C38-type MnAlGe was studied in DFT-PBEsol, where its transport e-ph coupling strength of minority-spin electrons equals 1.91.